Relaxed structures from a DFT study of Al(acac)I2 adsorbed on Al/Cu-terminated η2-CuAl(001) (axes b < c < a)

They can include metastable forms and reference structures, such as a clean host or a free molecule. Learned potentials proposed many of the starting structures, and made any amorphous part.

A slab (Al73C5Cu66H7I2O2), relaxed in rev-vdW-DF2 with the first 96 atoms held:
155
Lattice="12.7364 0 0 -3.9308 11.6078 0 0 0 30" pbc="T T F"
Al 2.988 1.012 6
Al 9.356 1.012 6
Cu 0.957 2.48 6.026
Cu 7.325 2.48 6.026
Al 1.677 4.881 6
Al 8.045 4.881 6
Cu -0.354 6.35 6.026
Cu 6.015 6.35 6.026
Al 0.367 8.75 6
Al 6.735 8.75 6
Cu -1.664 10.219 6.026
Cu 4.704 10.219 6.026
Al 0.236 0.08 6.053
Al 6.604 0.08 6.053
Al -1.074 3.949 6.053
Al 5.294 3.949 6.053
Al -2.385 7.819 6.053
Al 3.984 7.819 6.053
Cu 3.058 3.192 7.314
Cu 9.426 3.192 7.314
Cu 1.748 7.061 7.314
Cu 8.116 7.061 7.314
Cu 0.438 10.931 7.314
Cu 6.806 10.931 7.314
Cu 5.284 1.789 7.399
Cu 11.652 1.789 7.399
Cu 3.973 5.659 7.399
Cu 10.341 5.659 7.399
Cu 2.663 9.528 7.399
Cu 9.031 9.528 7.399
Al 0.909 2.464 8.638
Al 7.277 2.464 8.638
Al -0.401 6.334 8.638
Al 5.967 6.334 8.638
Al -1.711 10.203 8.638
Al 4.657 10.203 8.638
Al 3.487 1.181 8.86
Al 9.855 1.181 8.86
Al 2.177 5.05 8.86
Al 8.545 5.05 8.86
Al 0.866 8.919 8.86
Al 7.235 8.919 8.86
Al 4.754 3.767 9.083
Al 11.123 3.767 9.083
Al 3.444 7.636 9.083
Al 9.812 7.636 9.083
Al 2.134 11.505 9.083
Al 8.502 11.505 9.083
Cu 1.69 0.572 10.321
Cu 8.059 0.572 10.321
Cu 0.38 4.442 10.321
Cu 6.748 4.442 10.321
Cu -0.93 8.311 10.321
Cu 5.438 8.311 10.321
Cu 2.605 3.039 10.406
Cu 8.974 3.039 10.406
Cu 1.295 6.908 10.406
Cu 7.663 6.908 10.406
Cu -0.015 10.777 10.406
Cu 6.353 10.777 10.406
Al 3.986 1.35 11.72
Al 10.354 1.35 11.72
Al 0.37 2.282 11.668
Al 6.738 2.282 11.668
Cu 4.707 3.75 11.694
Cu 11.075 3.75 11.694
Al 2.676 5.219 11.72
Al 9.044 5.219 11.72
Al -0.941 6.151 11.668
Al 5.427 6.151 11.668
Cu 3.397 7.62 11.694
Cu 9.765 7.62 11.694
Al 1.366 9.088 11.72
Al 7.734 9.088 11.72
Al -2.251 10.02 11.668
Al 4.117 10.02 11.668
Cu 2.086 11.489 11.694
Cu 8.455 11.489 11.694
Cu 1.75 0.593 12.982
Cu 8.119 0.593 12.982
Cu 0.44 4.462 12.982
Cu 6.808 4.462 12.982
Cu -0.87 8.331 12.982
Cu 5.498 8.331 12.982
Cu 2.666 3.059 13.067
Cu 9.034 3.059 13.067
Cu 1.355 6.928 13.067
Cu 7.723 6.928 13.067
Cu 0.045 10.798 13.067
Cu 6.413 10.798 13.067
Al 4.659 3.734 14.305
Al 11.028 3.734 14.305
Al 3.349 7.604 14.305
Al 9.717 7.604 14.305
Al 2.039 11.473 14.305
Al 8.407 11.473 14.305
Al 5.91 6.316 14.54
Al 4.588 10.187 14.536
Al 0.872 2.424 14.569
Al 7.231 2.438 14.552
Al -0.423 6.339 14.592
Al -1.776 10.182 14.557
Al 2.16 5.036 14.71
Al 8.483 5.029 14.748
Al 3.436 1.142 14.765
Al 9.818 1.163 14.758
Al 0.794 8.929 14.78
Al 7.177 8.9 14.762
Cu 10.484 5.678 16.022
Cu 5.444 1.825 16.069
Cu 11.812 1.88 16.12
Cu -0.028 4.272 16.05
Cu 4.142 5.722 16.067
Cu 2.808 9.571 16.077
Cu 9.171 9.613 16.087
Cu 1.208 0.441 16.207
Cu 7.593 0.426 16.176
Cu 6.282 4.277 16.163
Cu -1.411 8.121 16.186
Cu 4.965 8.166 16.161
Al 3.948 3.483 17.082
Al 2.613 7.348 17.125
Al 9.049 7.382 17.114
Al 1.353 11.209 17.147
Cu 2.022 4.996 17.186
Cu 3.329 1.11 17.269
Cu 9.715 1.214 17.254
Al 7.763 2.65 17.301
Cu 8.402 5.01 17.252
Al 6.393 6.485 17.304
Cu 0.665 8.785 17.306
Cu 7.076 8.885 17.27
Al -1.309 10.327 17.33
Al 5.132 10.395 17.26
Al 7.793 11.3 17.312
Al 1.291 2.605 17.511
Al 10.548 3.637 17.467
Al -0.189 6.308 17.526
O 11.304 4.019 19.169
O 0.969 2.86 19.414
C -0.748 5.364 19.359
H 10.102 6.362 19.676
H 3.512 3.496 19.938
C 1.462 4.136 19.858
C 0.608 5.191 19.917
I 11.712 0.181 20.149
Al -0.658 2.753 20.223
C -1.67 6.235 20.194
H -1.224 7.234 20.328
H 1.008 6.093 20.392
C 2.779 4.046 20.549
H 3.176 5.047 20.765
H -1.868 5.802 21.187
H 2.67 3.493 21.498
I -0.84 3.239 22.683

A slab (Al73C5Cu66H7I2O2), relaxed in rev-vdW-DF2 with the first 96 atoms held:
155
Lattice="12.7364 0 0 -3.9308 11.6078 0 0 0 30" pbc="T T F"
Al 2.988 1.012 6
Al 9.356 1.012 6
Cu 0.957 2.48 6.026
Cu 7.325 2.48 6.026
Al 1.677 4.881 6
Al 8.045 4.881 6
Cu -0.354 6.35 6.026
Cu 6.015 6.35 6.026
Al 0.367 8.75 6
Al 6.735 8.75 6
Cu -1.664 10.219 6.026
Cu 4.704 10.219 6.026
Al 0.236 0.08 6.053
Al 6.604 0.08 6.053
Al -1.074 3.949 6.053
Al 5.294 3.949 6.053
Al -2.385 7.819 6.053
Al 3.984 7.819 6.053
Cu 3.058 3.192 7.314
Cu 9.426 3.192 7.314
Cu 1.748 7.061 7.314
Cu 8.116 7.061 7.314
Cu 0.438 10.931 7.314
Cu 6.806 10.931 7.314
Cu 5.284 1.789 7.399
Cu 11.652 1.789 7.399
Cu 3.973 5.659 7.399
Cu 10.341 5.659 7.399
Cu 2.663 9.528 7.399
Cu 9.031 9.528 7.399
Al 0.909 2.464 8.638
Al 7.277 2.464 8.638
Al -0.401 6.334 8.638
Al 5.967 6.334 8.638
Al -1.711 10.203 8.638
Al 4.657 10.203 8.638
Al 3.487 1.181 8.86
Al 9.855 1.181 8.86
Al 2.177 5.05 8.86
Al 8.545 5.05 8.86
Al 0.866 8.919 8.86
Al 7.235 8.919 8.86
Al 4.754 3.767 9.083
Al 11.123 3.767 9.083
Al 3.444 7.636 9.083
Al 9.812 7.636 9.083
Al 2.134 11.505 9.083
Al 8.502 11.505 9.083
Cu 1.69 0.572 10.321
Cu 8.059 0.572 10.321
Cu 0.38 4.442 10.321
Cu 6.748 4.442 10.321
Cu -0.93 8.311 10.321
Cu 5.438 8.311 10.321
Cu 2.605 3.039 10.406
Cu 8.974 3.039 10.406
Cu 1.295 6.908 10.406
Cu 7.663 6.908 10.406
Cu -0.015 10.777 10.406
Cu 6.353 10.777 10.406
Al 3.986 1.35 11.72
Al 10.354 1.35 11.72
Al 0.37 2.282 11.668
Al 6.738 2.282 11.668
Cu 4.707 3.75 11.694
Cu 11.075 3.75 11.694
Al 2.676 5.219 11.72
Al 9.044 5.219 11.72
Al -0.941 6.151 11.668
Al 5.427 6.151 11.668
Cu 3.397 7.62 11.694
Cu 9.765 7.62 11.694
Al 1.366 9.088 11.72
Al 7.734 9.088 11.72
Al -2.251 10.02 11.668
Al 4.117 10.02 11.668
Cu 2.086 11.489 11.694
Cu 8.455 11.489 11.694
Cu 1.75 0.593 12.982
Cu 8.119 0.593 12.982
Cu 0.44 4.462 12.982
Cu 6.808 4.462 12.982
Cu -0.87 8.331 12.982
Cu 5.498 8.331 12.982
Cu 2.666 3.059 13.067
Cu 9.034 3.059 13.067
Cu 1.355 6.928 13.067
Cu 7.723 6.928 13.067
Cu 0.045 10.798 13.067
Cu 6.413 10.798 13.067
Al 4.659 3.734 14.305
Al 11.028 3.734 14.305
Al 3.349 7.604 14.305
Al 9.717 7.604 14.305
Al 2.039 11.473 14.305
Al 8.407 11.473 14.305
Al 0.851 2.435 14.53
Al -0.461 6.315 14.542
Al 7.223 2.474 14.569
Al 5.904 6.308 14.557
Al -1.765 10.186 14.554
Al 4.644 10.185 14.593
Al 9.836 1.181 14.711
Al 0.802 8.899 14.748
Al 3.448 1.169 14.758
Al 2.12 5.033 14.761
Al 8.48 5.05 14.764
Al 7.182 8.868 14.779
Cu 7.634 0.458 16.05
Cu 2.788 9.599 16.02
Cu 5.467 1.812 16.121
Cu 11.832 1.836 16.067
Cu 4.136 5.674 16.087
Cu 10.49 5.727 16.07
Cu 9.168 9.581 16.076
Cu 1.24 0.39 16.17
Cu 6.284 4.25 16.209
Cu -0.086 4.279 16.16
Cu -1.405 8.155 16.173
Cu 4.941 8.167 16.184
Al 10.312 3.495 17.079
Al 2.685 7.371 17.113
Al 9.003 7.394 17.143
Al 7.677 11.227 17.131
Cu 9.705 1.123 17.188
Cu 3.396 1.065 17.256
Al 1.402 2.594 17.253
Al 4.065 3.494 17.309
Cu 2.029 4.979 17.269
Cu 8.376 5.006 17.269
Al 0.034 6.473 17.306
Al 6.36 6.477 17.332
Cu 0.73 8.865 17.251
Cu 6.99 8.903 17.305
Al -1.215 10.346 17.304
Al 7.668 2.581 17.508
Al 4.812 10.348 17.524
Al 1.602 11.256 17.468
O 2.435 11.41 19.17
O 7.574 2.181 19.412
C 3.795 10.755 19.358
H 2.902 8.816 19.678
C 8.701 0.107 19.912
C 8.74 1.464 19.852
H 9.982 3.217 19.93
I 4.357 3.093 20.147
Al 6.217 1.278 20.224
C 3.592 9.504 20.194
H 4.553 8.982 20.328
H 5.638 11.243 20.385
C 9.737 2.332 20.54
H 10.662 1.777 20.749
H 3.171 9.729 21.188
H 9.32 2.702 21.493
I 6.374 0.788 22.684

A slab (Al73C5Cu66H7I2O2), relaxed in rev-vdW-DF2 with the first 96 atoms held:
155
Lattice="12.7364 0 0 -3.9308 11.6078 0 0 0 30" pbc="T T F"
Al 2.988 1.012 6
Al 9.356 1.012 6
Cu 0.957 2.48 6.026
Cu 7.325 2.48 6.026
Al 1.677 4.881 6
Al 8.045 4.881 6
Cu -0.354 6.35 6.026
Cu 6.015 6.35 6.026
Al 0.367 8.75 6
Al 6.735 8.75 6
Cu -1.664 10.219 6.026
Cu 4.704 10.219 6.026
Al 0.236 0.08 6.053
Al 6.604 0.08 6.053
Al -1.074 3.949 6.053
Al 5.294 3.949 6.053
Al -2.385 7.819 6.053
Al 3.984 7.819 6.053
Cu 3.058 3.192 7.314
Cu 9.426 3.192 7.314
Cu 1.748 7.061 7.314
Cu 8.116 7.061 7.314
Cu 0.438 10.931 7.314
Cu 6.806 10.931 7.314
Cu 5.284 1.789 7.399
Cu 11.652 1.789 7.399
Cu 3.973 5.659 7.399
Cu 10.341 5.659 7.399
Cu 2.663 9.528 7.399
Cu 9.031 9.528 7.399
Al 0.909 2.464 8.638
Al 7.277 2.464 8.638
Al -0.401 6.334 8.638
Al 5.967 6.334 8.638
Al -1.711 10.203 8.638
Al 4.657 10.203 8.638
Al 3.487 1.181 8.86
Al 9.855 1.181 8.86
Al 2.177 5.05 8.86
Al 8.545 5.05 8.86
Al 0.866 8.919 8.86
Al 7.235 8.919 8.86
Al 4.754 3.767 9.083
Al 11.123 3.767 9.083
Al 3.444 7.636 9.083
Al 9.812 7.636 9.083
Al 2.134 11.505 9.083
Al 8.502 11.505 9.083
Cu 1.69 0.572 10.321
Cu 8.059 0.572 10.321
Cu 0.38 4.442 10.321
Cu 6.748 4.442 10.321
Cu -0.93 8.311 10.321
Cu 5.438 8.311 10.321
Cu 2.605 3.039 10.406
Cu 8.974 3.039 10.406
Cu 1.295 6.908 10.406
Cu 7.663 6.908 10.406
Cu -0.015 10.777 10.406
Cu 6.353 10.777 10.406
Al 3.986 1.35 11.72
Al 10.354 1.35 11.72
Al 0.37 2.282 11.668
Al 6.738 2.282 11.668
Cu 4.707 3.75 11.694
Cu 11.075 3.75 11.694
Al 2.676 5.219 11.72
Al 9.044 5.219 11.72
Al -0.941 6.151 11.668
Al 5.427 6.151 11.668
Cu 3.397 7.62 11.694
Cu 9.765 7.62 11.694
Al 1.366 9.088 11.72
Al 7.734 9.088 11.72
Al -2.251 10.02 11.668
Al 4.117 10.02 11.668
Cu 2.086 11.489 11.694
Cu 8.455 11.489 11.694
Cu 1.75 0.593 12.982
Cu 8.119 0.593 12.982
Cu 0.44 4.462 12.982
Cu 6.808 4.462 12.982
Cu -0.87 8.331 12.982
Cu 5.498 8.331 12.982
Cu 2.666 3.059 13.067
Cu 9.034 3.059 13.067
Cu 1.355 6.928 13.067
Cu 7.723 6.928 13.067
Cu 0.045 10.798 13.067
Cu 6.413 10.798 13.067
Al 4.659 3.734 14.305
Al 11.028 3.734 14.305
Al 3.349 7.604 14.305
Al 9.717 7.604 14.305
Al 2.039 11.473 14.305
Al 8.407 11.473 14.305
Al 7.249 2.408 14.539
Al -0.472 6.305 14.548
Al 5.918 6.324 14.536
Al -1.767 10.183 14.543
Al 0.843 2.449 14.559
Al 4.623 10.212 14.572
Al 3.431 1.161 14.723
Al 0.797 8.893 14.744
Al 7.207 8.91 14.709
Al 9.797 1.177 14.786
Al 8.497 5.024 14.834
Al 2.103 5.039 14.852
Cu 5.449 1.808 16.013
Cu 6.326 4.291 16.014
Cu 2.805 9.552 15.991
Cu 9.184 9.606 16.049
Cu 11.789 1.875 16.112
Cu 4.156 5.706 16.081
Cu 10.499 5.7 16.115
Cu 4.989 8.173 16.068
Cu 1.185 0.425 16.178
Cu 7.595 0.375 16.202
Cu -0.041 4.306 16.234
Cu -1.39 8.13 16.175
Al 9.014 7.394 17.1
Al 1.373 11.217 17.093
Al 7.668 11.251 17.144
Cu 3.318 1.06 17.191
Al 10.277 3.509 17.178
Cu 7.07 8.89 17.184
Cu 9.636 1.128 17.314
Al 1.429 2.656 17.305
Al 4.113 3.395 17.256
Al 0.144 6.497 17.304
Cu 0.729 8.856 17.251
Al -1.306 10.316 17.313
Al 7.565 2.588 17.401
Al 6.345 6.524 17.352
Cu 8.311 5.035 17.458
Cu 2.2 5.067 17.488
Al 2.855 7.513 17.46
Al 4.977 10.267 17.515
O 4.69 3.592 19.035
O 5.863 5.977 19.038
C 7.152 5.264 19.322
Al 4.129 5.361 19.268
H 5.167 1.039 19.568
C 5.862 3.074 19.585
C 6.967 3.872 19.715
I 3.859 9.068 19.745
H 8.085 7.111 19.97
C 5.682 1.746 20.241
H 7.814 3.434 20.253
C 7.91 6.09 20.344
H 6.644 1.314 20.549
H 8.886 5.63 20.56
H 5.039 1.863 21.13
H 7.336 6.17 21.285
I 3.406 5.472 21.692

A slab (Al73C5Cu66H7I2O2), relaxed in rev-vdW-DF2 with the first 96 atoms held:
155
Lattice="12.7364 0 0 -3.9308 11.6078 0 0 0 30" pbc="T T F"
Al 2.988 1.012 6
Al 9.356 1.012 6
Cu 0.957 2.48 6.026
Cu 7.325 2.48 6.026
Al 1.677 4.881 6
Al 8.045 4.881 6
Cu -0.354 6.35 6.026
Cu 6.015 6.35 6.026
Al 0.367 8.75 6
Al 6.735 8.75 6
Cu -1.664 10.219 6.026
Cu 4.704 10.219 6.026
Al 0.236 0.08 6.053
Al 6.604 0.08 6.053
Al -1.074 3.949 6.053
Al 5.294 3.949 6.053
Al -2.385 7.819 6.053
Al 3.984 7.819 6.053
Cu 3.058 3.192 7.314
Cu 9.426 3.192 7.314
Cu 1.748 7.061 7.314
Cu 8.116 7.061 7.314
Cu 0.438 10.931 7.314
Cu 6.806 10.931 7.314
Cu 5.284 1.789 7.399
Cu 11.652 1.789 7.399
Cu 3.973 5.659 7.399
Cu 10.341 5.659 7.399
Cu 2.663 9.528 7.399
Cu 9.031 9.528 7.399
Al 0.909 2.464 8.638
Al 7.277 2.464 8.638
Al -0.401 6.334 8.638
Al 5.967 6.334 8.638
Al -1.711 10.203 8.638
Al 4.657 10.203 8.638
Al 3.487 1.181 8.86
Al 9.855 1.181 8.86
Al 2.177 5.05 8.86
Al 8.545 5.05 8.86
Al 0.866 8.919 8.86
Al 7.235 8.919 8.86
Al 4.754 3.767 9.083
Al 11.123 3.767 9.083
Al 3.444 7.636 9.083
Al 9.812 7.636 9.083
Al 2.134 11.505 9.083
Al 8.502 11.505 9.083
Cu 1.69 0.572 10.321
Cu 8.059 0.572 10.321
Cu 0.38 4.442 10.321
Cu 6.748 4.442 10.321
Cu -0.93 8.311 10.321
Cu 5.438 8.311 10.321
Cu 2.605 3.039 10.406
Cu 8.974 3.039 10.406
Cu 1.295 6.908 10.406
Cu 7.663 6.908 10.406
Cu -0.015 10.777 10.406
Cu 6.353 10.777 10.406
Al 3.986 1.35 11.72
Al 10.354 1.35 11.72
Al 0.37 2.282 11.668
Al 6.738 2.282 11.668
Cu 4.707 3.75 11.694
Cu 11.075 3.75 11.694
Al 2.676 5.219 11.72
Al 9.044 5.219 11.72
Al -0.941 6.151 11.668
Al 5.427 6.151 11.668
Cu 3.397 7.62 11.694
Cu 9.765 7.62 11.694
Al 1.366 9.088 11.72
Al 7.734 9.088 11.72
Al -2.251 10.02 11.668
Al 4.117 10.02 11.668
Cu 2.086 11.489 11.694
Cu 8.455 11.489 11.694
Cu 1.75 0.593 12.982
Cu 8.119 0.593 12.982
Cu 0.44 4.462 12.982
Cu 6.808 4.462 12.982
Cu -0.87 8.331 12.982
Cu 5.498 8.331 12.982
Cu 2.666 3.059 13.067
Cu 9.034 3.059 13.067
Cu 1.355 6.928 13.067
Cu 7.723 6.928 13.067
Cu 0.045 10.798 13.067
Cu 6.413 10.798 13.067
Al 4.659 3.734 14.305
Al 11.028 3.734 14.305
Al 3.349 7.604 14.305
Al 9.717 7.604 14.305
Al 2.039 11.473 14.305
Al 8.407 11.473 14.305
Al 0.84 2.44 14.515
Al -0.457 6.316 14.55
Al 5.881 6.292 14.516
Al -1.768 10.182 14.532
Al 4.592 10.167 14.517
Al 7.233 2.466 14.562
Al 9.832 1.15 14.736
Al 3.436 1.161 14.742
Al 2.13 5.028 14.773
Al 8.47 5.054 14.808
Al 0.817 8.905 14.777
Al 7.175 8.897 14.768
Cu 7.647 0.432 16.042
Cu 5.42 1.86 16.02
Cu 11.823 1.842 16.063
Cu 4.155 5.673 16.119
Cu 10.501 5.696 16.092
Cu 4.978 8.156 16.127
Cu 2.823 9.626 16.09
Cu 9.194 9.581 16.055
Cu 1.237 0.413 16.163
Cu 6.306 4.241 16.195
Cu -0.08 4.299 16.167
Cu -1.371 8.168 16.174
Al 10.333 3.463 17.148
Al 9.046 7.367 17.107
Cu 9.713 1.108 17.24
Cu 3.368 1.166 17.231
Al 1.432 2.653 17.197
Al 6.392 6.478 17.246
Al 2.721 7.402 17.154
Al -1.161 10.402 17.241
Al 7.767 11.245 17.159
Cu 2.055 5.013 17.284
Al 0.065 6.512 17.308
Cu 0.769 8.935 17.304
Cu 7.087 8.857 17.282
Al 5.093 10.351 17.263
Cu 8.385 4.923 17.361
Al 7.577 2.43 17.51
Al 4.172 3.559 17.502
Al 1.628 11.409 17.458
O 6.858 1.949 19.206
C 6.061 0.665 19.33
O 4.579 3.337 19.409
C 4.706 0.956 19.846
C 3.97 2.101 19.831
H 3.905 11.114 19.759
H 2.004 2.957 19.965
I 7.697 5.286 20.205
C 2.927 11.329 20.219
H 4.208 0.093 20.299
Al 6.182 3.223 20.302
H 2.389 10.375 20.332
C 2.674 2.297 20.54
H 2.17 1.336 20.71
H 7.037 0.144 21.222
H 2.854 2.783 21.514
I 5.951 2.755 22.767
